Simulation summary

Task: estimate the r²SCAN result for trigonal Na₂NiF₆ [P321].
Answer: total magnetic moment per atom 0.00 μB/atom